Calculated properties

- a-InGaZnO4 (low density, 5.53 g/cc), O atom (bonded to 1 In, 1 Ga and 1 Zn; 3.14 Å from the defect) at an O vacancy holding one H (charge +1; as H on metal; the missing O was bonded to 2 In, 1 Ga and 1 Zn; nearest metals Ga at 1.7 Å, Zn at 2.0 Å, In at 2.6 Å, In at 2.9 Å and Ga at 3.2 Å): LAK on r2SCAN geometries (remark: such values missed their lab check; a learned potential made the glass) oxygen-17 quadrupolar coupling C_Q 5.22 MHz